Calculated properties

Ti3FeIr2 intermetallic (space group P4/mmm); r2SCAN meta-GGA; formation energy per atom: -0.7 eV per atom
ScTi3Ga3 (space group P63/m); r2SCAN meta-GGA; first-neighbor distance r(Ti–Ga): 2.61 Å; first-neighbor distance r(Sc–Ga): 2.85 Å
YMg3Zn8 intermetallic (space group P3m1); r2SCAN meta-GGA; ωp: 4.21 eV; Fermi-surface rms average of vF: 6.19 ×10⁵ m/s; resistivity–mean free path product (ρλ): 18.3 ×10⁻¹⁶ Ω m²; ωp,min: 3.84 eV; largest intraband plasma frequency: 4.39 eV; figure of merit ρλ along the optimal transport axis: 17.2 ×10⁻¹⁶ Ω m²
yttrium ruthenium boride YRu4B4 (space group I41/acd); r2SCAN meta-GGA; compression modulus: 257 GPa
titanium vanadium oxide Ti2VO4 (space group Fdd2); r²SCAN+U; compression modulus: 176 GPa
HfPSe (space group P4/nmm); r²SCAN+rVV10; imaginary part of the interband dielectric function at 0.5 eV: 13; imaginary part of the interband dielectric function at 0.75 eV: 7.2; imaginary part of the interband dielectric function at 1 eV: 6.9; imaginary part of the interband dielectric function at 1.25 eV: 8.9; imaginary part of the interband dielectric function at 1.5 eV: 9.4; imaginary part of the interband dielectric function at 2 eV: 6.6
ScRu3Al2 intermetallic (space group Cmmm); r2SCAN meta-GGA; ωp: 5.14 eV; Fermi-surface rms average of vF: 4.18 ×10⁵ m/s; resistivity–mean free path product (ρλ): 9.04 ×10⁻¹⁶ Ω m²; ωp,min: 4.40 eV; largest intraband plasma frequency: 6.13 eV; figure of merit ρλ along the optimal transport axis: 6.93 ×10⁻¹⁶ Ω m²
HfTi3Zn4 (space group P4/mmm); r2SCAN meta-GGA; formation energy per atom: -0.2 eV per atom
CsGeI4Tl (space group I4mm); r²SCAN+rVV10 shifted to the HSE06 gap; calculated E_onset − Eg: 0.01 eV; threshold energy for direct absorption of 10 per micrometer: 1.75 eV; optical absorption coefficient for vertical transitions at a wavelength of 589 nm: 15 per μm; ideal solar cell efficiency for a 0.5 μm thick absorber with direct absorption only: 32.6 %
YTaPd6 intermetallic (space group P4/mmm); r2SCAN meta-GGA; density of states at the Fermi level: 0.33 per eV per atom
Ca3Zn2In2 intermetallic (space group Cmmm); r2SCAN meta-GGA; reflectance (λ = 450 nm): 57 %; reflectance (λ = 550 nm): 59 %; reflectance (λ = 633 nm): 69 %; reflectance (λ = 650 nm): 70 %
palladium titanium oxide PdTiO4 (space group Cmmm); r2SCAN meta-GGA; small-sphere absorption in water over the 400–700 nm range: 6.4 μm²/μm³; small-sphere absorption in water over the 700–1350 nm range: 1.3 μm²/μm³
tin bismuth arsenide SnBiAs2 (space group R-3m); r²SCAN+rVV10; formation energy per atom: 0.0 eV per atom
B2GeMgO6 (space group C2/c); r2SCAN meta-GGA; per-atom electron population of the occupied Ge(4s) states: 0.6; VBM-referenced center of mass of the occupied Ge 4s partial DOS: -8.25 eV; per-atom electron population of the occupied Ge(4p) states: 1.0; VBM-referenced center of mass of the occupied Ge 4p partial DOS: -5.24 eV; per-atom electron population of the occupied B(2p) states: 1.0; VBM-referenced center of mass of the occupied B 2p partial DOS: -5.80 eV
HoPdGa intermetallic (space group Pnma); r2SCAN meta-GGA; small-sphere absorption in water over the 400–700 nm range: 24 μm²/μm³; small-sphere absorption in water over the 700–1350 nm range: 5.3 μm²/μm³
B2NbO6Yb (space group R-3); r2SCAN meta-GGA; per-atom electron population of the occupied Yb(5d) states: 0.9; EF-referenced center of mass of the occupied Yb 5d partial DOS: -6.82 eV; per-atom electron population of the occupied Yb(4f) states: 13.5; EF-referenced center of mass of the occupied Yb 4f partial DOS: -0.89 eV; per-atom electron population of the occupied Nb(4d) states: 2.9; EF-referenced center of mass of the occupied Nb 4d partial DOS: -4.43 eV
Ba5Al2Sn5 intermetallic (space group C2/m); r2SCAN meta-GGA; density of states at the Fermi level: 0.40 per eV per atom
B2O9S2 (space group C2); r²SCAN+rVV10; mean Bader charge on boron atoms: 2.46 e; mean Bader charge on sulfur atoms: 4.07 e; mean Bader charge on oxygen atoms: -1.45 e
Zr2Be17 intermetallic (space group R-3m); r2SCAN meta-GGA; single-crystal elastic constant C11: 329 GPa; single-crystal elastic constant C12: 42.3 GPa; single-crystal elastic constant C13: 19.8 GPa; single-crystal elastic constant C33: 352 GPa; single-crystal elastic constant C44: 153 GPa; single-crystal elastic constant C14: -5.0 GPa
francium gold iodide Fr2AuI5 (space group I4mm); r²SCAN+rVV10; formation energy per atom: -0.9 eV per atom
Zr4Ti3 intermetallic (space group P63/m); r2SCAN meta-GGA; principal EFG component Vzz at the Ti site: -1.87 ×10²¹ V/m²; (Vxx − Vyy)/Vzz at the Ti site: 0.50; magnitude of the Ti quadrupole coupling constant: 11.1 MHz; highest Ti NQR frequency: 2.33 MHz
calcium platinum phosphide Ca2Pt2P (space group C2/c); r2SCAN meta-GGA; small-sphere absorption in water over the 400–700 nm range: 17 μm²/μm³; small-sphere absorption in water over the 700–1350 nm range: 5.6 μm²/μm³
Ag4O5Te (space group C2/c); r2SCAN meta-GGA; hole effective mass at 10° from the c axis: 4.6 m₀; m*h,b: 5.7 m₀; mh* (10° from a*): 12 m₀
C11H17NO9Zn (space group P1); r²SCAN+rVV10; ΔE(VB1–VB2): 0.07 eV